First-principles data

## gas-phase dissociative ionization e⁻ + InMe(hfac) → InMe⁺ + hfac + 2 e⁻, hfac: hexafluoroacetylacetonato
PBE0-D3(BJ)//ωB97X-D3(BJ) results
remark: not checked against measurements
thermochemical threshold E_th(0 K): 10.02 eV

## bare (110) face of NiAl, C atom (in CH3Cl2Si; bonded to 3 H and Si) of reacted SiMeCl3 (split into CH3Cl2Si (on Ni) and Cl (on Al and Ni)), surface concentration Γ = 1.08 nm⁻²
r²SCAN ΔSCF on r²SCAN+rVV10 geometries results
remark: not checked against measurements; other products may be lower
core-level C 1s binding-energy shift (relative to C bonded to 3 H and Si in gaseous SiMeCl3, after adding the adsorbate-free surface's work function): -2.07 eV
initial-state part of the C 1s shift (relative to C bonded to 3 H and Si in gaseous SiMeCl3, after adding the adsorbate-free surface's work function): -0.04 eV
final-state (screening) part of the C 1s shift (relative to C bonded to 3 H and Si in gaseous SiMeCl3, after adding the adsorbate-free surface's work function): -2.03 eV